Computed values

| compound | case | method | remark | result |
|---|---|---|---|---|
| O vacancy near the interface of SiO2 deposited on the polar faces of Al0.25Ga0.75N | 5.8 Å into the amorphous SiO2 from interface 2, the N face, (000-1), of Al0.25Ga0.75N against SiO2, at a site bonded to 2 Si | r²SCAN | one site in one model; a nearby site is lower; a lower state of another sort isn't counted; not converged with the cell's size; the same calculation in HSE06 missed its lab check | +2/0 CTL relative to the Al0.25Ga0.75N VBM 0.68 eV |
| Si dangling bond with N_3 back-bonding and an added O, near the Si3N4/Al0.25Ga0.75N interface on the polar faces | 1.0 Å into the amorphous Si3N4 from interface 2, the N face, (000-1), of Al0.25Ga0.75N against Si3N4 | TASK | one site in one model; a metastable level in HSE06; a lower structure may be missing; the passivant also bonds to other atoms; its rebonding leaves an atom further out short of a bond; the same calculation in HSE06 missed its lab check | +1/0 CTL relative to the Al0.25Ga0.75N VBM 2.23 eV |